At the r2SCAN+rVV10 level, perovskite SrHfO3 with 1 In for Hf and 1 F for O in 8 formula units (lowest arrangement found, stress-free, space group P1) (remark: not checked against measurements) shows a maximum oxygen offset with respect to its site in the ideal structure of 0.56 Å and a maximum fluorine offset with respect to its site in the ideal structure of 0.53 Å.

According to r2SCAN+rVV10, perovskite CaTiO3 with 1 Zn for Ca in 8 formula units (stress-free, space group Pm) (remark: not checked against measurements) has a maximum oxygen offset with respect to its site in the ideal structure of 0.62 Å.